Calculated properties

ZrPd2 (I4/mmm) was studied in r2SCAN, where its mean energy for a set of vacant lattice sites equals 1.63 eV.
Within r2SCAN, C15 ZrCo2 (Fd-3m) is found to have a mean energy for a set of vacant lattice sites of 1.84 eV.
Within r2SCAN, Ni2InGe (P2_1/m) is found to have a mean energy for a set of vacant lattice sites of 1.61 eV.
Y2Ni2Ga (Immm) was studied in r2SCAN, where its mean energy for a set of vacant lattice sites equals 1.56 eV.
Within r2SCAN, Tb2FeCo2 (Immm) is found to have a mean energy for a set of vacant lattice sites of 1.67 eV.
Within r2SCAN, CaCu2Si (P63/mmc) is found to have a mean energy for a set of vacant lattice sites of 1.11 eV.
Y2Ni15Cu2 (R-3m) was studied in r2SCAN, where its mean energy for a set of vacant lattice sites equals 1.49 eV.
CaCu4Al6 (P-6m2) was studied in r2SCAN, where its mean energy for a set of vacant lattice sites equals 1.12 eV.
Within r2SCAN, Ti2Si3 (Pmmn) is found to have a mean energy for a set of vacant lattice sites of 1.25 eV.
D019 Ti3Al was studied in PBEsol, where its mean energy for a set of vacant lattice sites equals 2.49 eV.
LaAg5Cd7 (Imm2) was studied in r2SCAN, where its mean energy for a set of vacant lattice sites equals 0.78 eV.
Within r2SCAN, Zr5Si4 (Pnma) is found to have a mean energy for a set of vacant lattice sites of 2.23 eV.
Within r2SCAN, GdWGe (P4/nmm) is found to have a mean energy for a set of vacant lattice sites of 1.77 eV.
Zr5Ir3 (P6_3/mcm) was studied in r2SCAN, where its mean energy for a set of vacant lattice sites equals 1.38 eV.
Within r2SCAN, YSi (Pnma) is found to have a mean energy for a set of vacant lattice sites of 2.19 eV.
Within r2SCAN, Sc5Ga2Sb2 (Cmce) is found to have a mean energy for a set of vacant lattice sites of 1.90 eV.